At the DFT code (PBE-D4) level, SiO₂ (framework type CAN) at T = 285 K and p = 1.5 bar (20% Xe, balance Kr, regeneration at 0.02 bar) shows a deliverable capacity of 0.0121 mmol/g. According to VASP (PBE-TS), AlPO₄ (framework type CAN) at T = 440 K and p = 3 bar (10% SF₆ in N₂, desorption at 0.02 bar) has a deliverable capacity of 0.341 mmol/g and a fraction desorbed of 35.3 %. At the DFT code (PBE-D4) level, ATS-BPO₄ (470 K, 2 bar) (10% SF₆ in N₂, desorption at 0.02 bar) shows a deliverable capacity of 0.481 mmol/g and a fraction desorbed of 72.9 %.